Within GGA-PBEsol, Pt2NiCu3 in P-3m1, no. 164 is found to have a magnetization M of 0.14 μB per atom.
Within GGA-PBE, Y2MnFeO6 in Fm-3m, no. 225 (in the La2MnFeO6 lattice) is found to have a magnetization M of 0.70 μB per atom.
Hf2RuVO8 in Cmm2, no. 35 was studied in SCAN (remark: doubtful), where its magnetization M equals 0.08 μB per atom.
Mn3SnO in P-4m2 was studied in PBE+U, where its magnetization M equals 0.00 μB per atom.